Simulation summary

CaBiO2Cl in P21/m by hybrid DFT (HSE06) => computed energy band gap 4.60 eV
1T-SiS2 by DFT (r2SCAN) => ρ 2.63 g/cm³, signed distance to the hull of all other phases (positive above) 132 meV atom⁻¹, E_coh per atom 4.15 eV per atom; vs experimental value: SiS2 (Ibam): cohesive energy 4.21 eV per atom (heats of formation); SiS2 (orthorhombic, Ibam): density 2.04 g/cm³